Simulation summary

With PBEsol, we obtain for Cu substituting for Al at the Σ3 (111)[1-10] symmetric tilt grain boundary in CsCl-type NiAl (1.76 solute atoms per nm²) (remark: not checked against measurements; the solute's site lies off the boundary plane) a segregation energy at the most favorable site relative to the corresponding bulk NiAl site, negative if segregating of 0.00 eV.